Calculated properties

PBEsol (partly with r²SCAN force constants) + T-matrix and Boltzmann transport run on ZnInGaO4 [R3m], Au on In's site, ordered model, neutral, 1e20 defects/cm³, averaged over directions (remark: the same calculation in r2SCAN missed its lab check; the real, disordered material conducts heat much less well) finished: κ_lat at 300 K with boundary scattering (L = 20 nm) = 4.88 W m-1 K-1, κ_lat at 300 K with boundary scattering (L = 100 nm) = 8.28 W m-1 K-1, κ_lat at 300 K with boundary scattering (L = 1000 nm) = 13.6 W m-1 K-1
PBEsol (partly with r²SCAN force constants) + T-matrix and Boltzmann transport run on 3C-silicon carbide [F-43m], Ca on the C site (Ca_C), off-centre Ca configuration, q = +2, n_def = 1 × 10^20 cm^-3, phonon–electron scattering omitted (remark: the same calculation in r2SCAN missed its lab check on dopants that give free carriers; the defect's scattering is probably a little low; may not be converged in the phonon mesh; from a small supercell, whose images affect the defect strongly) finished: κL (300 K, defect IFC perturbation only) = 181 W m-1 K-1